At the r²SCAN+rVV10 level, the reaction HfCp(NMe2)3 → C11H22HfN3* + H* (by C-H scission; HfCp(NMe2)3 = (cyclopentadienyl)tris(dimethylamido)hafnium) at a full inhibitor layer of acetylacetone (enol) (bound by Hacac → C5H7O2* + ½ H2; 2.7 per nm²), less one molecule per cell, on clean (110) surface of tungsten (1.48 nm² of surface per supercell) shows a transition-state C–H distance (reacting atoms) of 1.46 Å, a transition-state H–W distance (reacting atoms) of 1.84 Å and a transition-state C–W distance (reacting atoms) of 2.33 Å.